DFT results

## monoclinic Bi2Te3O9 (P2_1/c)
DFT-HSE06 results
net spin moment: 0.00 μ_B/atom

## IrSb2 (P21/c)
DFT-HSE06 results
hole Fermi surface complexity factor (HSE06): 4.6
HSE06 hole effective mass along the lightest direction: 0.18 m_e
largest principal hole effective mass (HSE06): 0.90 m_e
minimum same-k energy spacing between the topmost valence band and the next near the valence band maximum in HSE06: 0.44 eV
assured hole Fermi surface complexity factor (HSE06): 3.1
assured m*_DOS,h (HSE06): 0.76 m_e

## monoclinic CrAgF4 (P2_1/c)
r2SCAN+U results
equilibrium crystal shape (ECS) elongation: 1.1
equilibrium morphology flatness: 1.329
largest {hkl} Wulff area fraction: 33 %
mean specific surface energy of the Wulff polyhedron: 0.63 J m⁻²
energy of formation of a 5 nm nanocrystal: -2.365 eV per atom
ECS sphericity: 0.91

## orthorhombic CuY2CsS4 (Cmcm), neutral Y vacancy defect
DFT-r2SCAN results
remark: unsure
ΔM_tot per vacancy: 0.00 μB

## smirnite (Bi2O5Te)
r2SCAN+rVV10 results
K0: 54 GPa

## (122) orthorhombic Mn3Mo3B4 surface (Amm2)
DFT-r2SCAN results
E_ads(H) from r2SCAN: -0.89 eV
E_ads(N) from r2SCAN: -1.33 eV
difference in adsorption energies (H minus N) at the r²SCAN level: 0.44 eV

## monoclinic Zr15MgSi16 (Cm)
DFT-r2SCAN results
volume per atom: 17.7 A^3/atom

## cubic Rh3GdB (Pm-3m)
r2SCAN+rVV10 results
equilibrium crystal shape (ECS) elongation: 1
equilibrium morphology flatness: 1
largest {hkl} Wulff area fraction: 33 %
mean specific surface energy of the Wulff polyhedron: 2.50 J m⁻²
energy of formation of a 5 nm nanocrystal: -0.507 eV per atom
ECS sphericity: 0.97

## tetragonal Al4CdSb4S (I-4)
a search for surface states (r2SCAN) results
remark: may differ on a face or cut of like energy
computed combined extension of occupied and unoccupied surface states into the gap: 0.42 eV
computed in-gap extent of occupied surface states above the bulk VBM: 0.03 eV
computed intrusion of empty surface bands into the bulk gap: 0.40 eV

## TiAu4 (I4/m), (231) surface
DFT-r2SCAN results
surface energy σ: 1.28 J m⁻²

## (110) monoclinic Ge5Te6 surface (C2/m)
DFT-r2SCAN results
WF: 4.86 eV

## InNb3O9 (P21)
DFT-HSE06 results
computed bandgap energy: 4.29 eV

## (112) monoclinic TlAu2Pd8 surface (C2/m)
DFT-r2SCAN results
WF: 5.05 eV

## hexagonal ZnNiU (P-62m)
DFT-r2SCAN results
net spin moment: 0.00 μ_B/atom

## Mg2CdZn2Se5 (Imm2)
DFT-HSE06 results
computed smallest direct band-gap energy Eg,dir: 2.43 eV
computed E_gap with SO coupling: 2.35 eV

## orthorhombic Ga4Mg4Nd3 (Immm)
DFT-r2SCAN results
volume per atom: 23.0 A^3/atom

## tetragonal MoTaN (P4/nmm)
DFT-r2SCAN results
equilibrium crystal shape (ECS) elongation: 1
equilibrium morphology flatness: 1.74
largest {hkl} Wulff area fraction: 47 %
mean specific surface energy of the Wulff polyhedron: 2.097 J m⁻²
energy of formation of a 5 nm nanocrystal: -0.649 eV per atom
ECS sphericity: 0.82

## (110) cubic Bi8AgPd7Y8 surface (F-43m)
DFT-r2SCAN results
surface energy σ: 1.04 J m⁻²

## hexagonal Hf5Mg3C (P6_3/mcm), no spin
DFT-r2SCAN results
volume per atom: 19.7 A^3/atom

## cubic Al3Zr3N (Fd-3m)
DFT-HSE06 results
computed bandgap energy: 0.00 eV

## orthorhombic ordered CdTe0.25S0.75 (Pmm2)
HSE06+D3 results
computed bandgap energy: 1.39 eV

## ThTaGe2 (Pnma), (112) surface
r2SCAN+rVV10 results
WF: 4.08 eV

## tetragonal PbMoTi2 (P4/mmm)
DFT-r2SCAN results
K0: 138 GPa

## tetragonal AlCo4Fe (P4/nmm)
DFT-r2SCAN results
K0: 184 GPa

## tetragonal CdTl2GeTe4 (I-42m)
r2SCAN+rVV10 results
formation energy: -0.33 eV per atom

## tetragonal ZnAg2SiTe4 (I-4)
DFT-HSE06 results
volume per atom: 30.1 A^3/atom

## trigonal PbTl2S2 (P-3m1)
r2SCAN+rVV10 results
volume per atom: 28.7 A^3/atom

## (31-3) monoclinic InMg2AgSe4 surface (Cm)
r2SCAN+rVV10 results
surface energy σ: 0.54 J m⁻²

## orthorhombic InZnAsSe (Pmn2_1)
r2SCAN+rVV10 results
elastic shear modulus: 28 GPa
Young's modulus E: 74 GPa

## trigonal Ag2CaSe2 (P-3m1)
r2SCANh results
computed bandgap energy: 1.58 eV

## rhombohedral Fe3MnZr2 (R-3m)
DFT-r2SCAN results
volume per atom: 15.1 A^3/atom

## Pt2AlCrO8 (Immm)
r2SCAN+U results
remark: the magnetic order is undecided
net spin moment: 0.10 μ_B/atom